Computed values

We ran DFT (PBEsol) on 4H-silicon carbide (+1.6% [1-100] uniaxial strain) and found that its mean transverse strain is -0.238 %.